r²SCAN+rVV10 gives Sn2SeCl2 (space group #166) an average Bader charge of Sn of 1.15 e, an average Bader charge of Se of -0.97 e and an average Bader charge of Cl of -0.66 e. r²SCAN predicts that YMg3Ga2 (space group Immm) has an average Bader charge of Y of 1.46 e, an average Bader charge of Mg of 1.37 e and an average Bader charge of Ga of -2.76 e. r²SCAN+rVV10 predicts that Ca2CoIr (space group #160) has an average Bader charge of Ca of 1.08 e, an average Bader charge of Co of -0.36 e and an average Bader charge of Ir of -1.81 e. r²SCAN+rVV10 gives Tl2Sc2NpS6 (space group C2/m) an average Bader charge of Tl of 0.65 e, an average Bader charge of Sc of 1.87 e, an average Bader charge of Np of 2.02 e and an average Bader charge of S of -1.18 e. r²SCAN gives MgTi5 (space group #8) an average Bader charge of Mg of 1.39 e and an average Bader charge of Ti of -0.28 e. r²SCAN predicts that Ca3CdN (space group #221) has an average Bader charge of Ca of 1.34 e, an average Bader charge of Cd of -1.94 e and an average Bader charge of N of -2.09 e. r²SCAN predicts that Ca6AuN3 (space group #11) has an average Bader charge of Ca of 1.32 e, an average Bader charge of Au of -1.74 e and an average Bader charge of N of -2.05 e. r²SCAN predicts that ScNb5 (space group #65) has an average Bader charge of Sc of 1.29 e and an average Bader charge of Nb of -0.26 e.